Calculations on the initial uptake of tricarbonyl(trimethylenemethane)ruthenium with no inhibitor on pair of bare Ta(110) and, as its reference, amorphous SiO$_{2}$ with 4.1 OH/nm² (10 Pa precursor partial pressure) with transition-state theory on optB88-vdW//r²SCAN+rVV10 (no better than guessing on published processes) (remark: r2SCAN+rVV10 missed its lab check on sticking probabilities; first steps on ideal surfaces, not a film's selectivity; one patch of a glass that a learned potential made; the limits are for a further step that takes 1 s or no time; the reference surface relaxed to a lower form; the slab has a lower form; this approach missed its lab check on selectivity; uptake on Ta(110) may be too high) yield a minimum log10 ratio of the uptake rate on Ta(110) to that on SiO$_{2}$ at 250 °C of 4.7, a minimum log10 ratio of the uptake rate on Ta(110) to that on SiO$_{2}$ at 350 °C of 4.8, an upper bound of log_10(r_Ta(110)/r_SiO$_{2}$), r = uptake rate, at 250 °C of 6.9 and an upper bound of log_10(r_Ta(110)/r_SiO$_{2}$), r = uptake rate, at 350 °C of 8.7.